Crystal	Symmetry	Method	Remark	Result
Pt3SSe3Te2	P3m1	LDA	doubtful: it relaxed to a cell whose proportions differ from the given one's by over 8%	electronic density of states near the Fermi level (within about 0.2 eV) 0.377 states/eV per atom
Ca2TaNO3	Cmcm	r²SCAN	-	atomic volume 13.6 Å³/atom